{"formula": "tetragonal Ba₂TiSnO₆", "sg": "No. 123", "case": "at 8 GPa", "xc": "CHGNet 0.3.0+D3(BJ) (machine-learned potential)", "volume [Å³ per atom]": 13.0}
{"formula": "rhombohedral TiNbAl₂", "sg": "No. 166", "xc": "DFT (PBE)", "energy of formation [eV per atom]": -0.15}
{"formula": "GeSc2Te4", "sg": "R3m", "xc": "rVV10", "density [g/cm³]": 5.276, "mean distance to the nearest neighbour [Å]": 2.880, "lattice constant a [Å]": 4.140, "lattice constant c [Å]": 42.80, "mean distance from the Sc site to its 6 nearest neighbours [Å]": 2.962}
{"formula": "cubic SrZrPt₄", "sg": "No. 216", "xc": "DFT (PBEsol)", "density [g/cm³]": 14.58, "mean distance to the nearest neighbour [Å]": 2.837, "lattice constant a [Å]": 7.589, "mean distance from the Sr site to its 16 nearest neighbours [Å]": 3.181}
{"formula": "tetragonal Na₂Al₂SiPb", "sg": "No. 99", "xc": "PET-OMat-S (machine-learned potential)", "volume [Å³ per atom]": 24.0}
{"formula": "tetragonal CoRuV₄", "sg": "No. 123", "xc": "SevenNet-0 (machine-learned potential)", "volume [Å³ per atom]": 15.0}
{"formula": "rhombohedral TaTi₄C₅", "sg": "No. 166", "case": "-1.5% uniaxial strain along [0001]", "xc": "r2SCAN meta-GGA", "mean transverse strain [%]": 0.312}
{"formula": "Cr2SeTe", "sg": "P4mm", "case": "+2.4% uniaxial strain along [100], other dimensions held", "xc": "DFT (PBEsol)", "density of states within about 0.2 eV of the Fermi level [states/eV per atom]": 0.751, "mean Fermi velocity [10⁵ m/s]": 2.306, "spin polarisation near the Fermi level [%]": 63.63, "largest spin moment on one atom [μB]": 0.401}
{"formula": "1T-NbSe₂", "case": "-3% biaxial strain in the (0001) plane", "expt.": "unstrained NbSe2 (1T, P-3m1): a = 3.53, c = 6.29 Å; unstrained NbSe2 (hexagonal, P63/mmc): density 6.3 g/cm³ (298 K)", "xc": "PBE+D3(BJ)", "lattice constant a [Å]": 3.324, "lattice constant c [Å]": 6.212, "density [g/cm³]": 7.008, "mean distance to the nearest neighbour [Å]": 2.580, "shortest distance from Nb to its first shell of neighbours [Å]": 2.580, "longest distance from Nb to its first shell of neighbours [Å]": 2.580}
{"formula": "rhombohedral ordered Hf₀.₅Ti₀.₅NbC₂", "sg": "No. 160", "xc": "PET-OMat-S (machine-learned potential)", "lowest optical phonon at the zone centre (negative if imaginary) [cm⁻¹]": 107.3}
{"formula": "tetragonal Ca₂TiMnO₆", "sg": "No. 123", "xc": "PET-OMat-S (machine-learned potential)", "remark": "not the ground state; without LO-TO splitting", "top optical phonon [cm⁻¹]": 723}
{"formula": "tetragonal CsYCdN₂", "sg": "No. 115", "xc": "PET-MAD-S 1.6 (machine-learned potential)", "energy of formation [eV per atom]": -0.49}